First-principles data

We ran DFT-HSE06 on the O-decorated V_N near the interface between Si3N4 and the polar Al0.25Ga0.75N surfaces (1.2 Å inside a-Si3N4, from interface 1, the metal face (0001) of Al0.25Ga0.75N against Si3N4) (remark: one site in one model) and found that its total spin magnetic moment (q = +1) is 0.00 μB, its d(O–Si), shortest bond of the O atom, q = +1 is 1.743 angstrom and its IAO atomic charge of O for the defect in charge state +1 is -0.81 e. We ran DFT-HSE06 on a Ga vacancy with added 2 H near the interface of amorphous Al2O3 on amorphous InGaZnO4 (2.2 Å into the amorphous InGaZnO4 from interface 1) (remark: one site in one model) and found that its total spin magnetic moment (q = +3) is 2 μB and its largest Hirshfeld atomic magnetic moment, on O, in charge state +3 is 0.96 μB. When an O vacancy with 2 La in place of 2 Hf beside it near the interface of orthorhombic HfO2(100) on amorphous SiO2 (at a depth of 0.3 Å in orthorhombic HfO2, measured from interface 1) is calculated with DFT-HSE06 (remark: one site in one model), the total spin magnetic moment (q = 0) is 0.00 μB. When F_i near the a-HfO2/a-InGaZn4O7 interface (4.6 Å inside a-HfO2 from interface 1, Hf coordination number 2 (q = +1) and 3 (q = -1)) is calculated with DFT-HSE06 (remark: one site in one model), the total spin magnetic moment (q = 0) is 1 μB, the d(F–Hf), shortest bond of the F atom, q = 0 is 2.196 angstrom, the IAO atomic charge of F for the defect in charge state 0 is -0.55 e and the largest Hirshfeld atomic magnetic moment, on O, in charge state 0 is 0.63 μB.